{"formula": "tetragonal CrPt₆Sn", "sg": "P4/mmm, No. 123", "xc": "DFT (r2SCAN)", "magnitude of m_s(Cr) with SOC [μ_B]": 3.17, "net spin magnetisation including spin-orbit coupling [μB per formula unit]": 3.14}
{"formula": "monoclinic Zr₄Co₂In₃Sn₂", "sg": "P2/m, No. 10", "xc": "DFT (r2SCAN)", "magnitude of m_s(Co) with SOC [μ_B]": 1.29}
{"formula": "RbSrPuBr6", "sg": "P-31c", "xc": "r2SCAN+rVV10", "magnitude of m_s(Pu) with SOC [μ_B]": 4.64, "net spin magnetisation including spin-orbit coupling [μB per formula unit]": 4.86}
{"formula": "tetragonal Ta₄FeZn", "sg": "P4/mcc, No. 124", "xc": "DFT (r2SCAN)", "magnitude of m_s(Fe) with SOC [μ_B]": 1.62}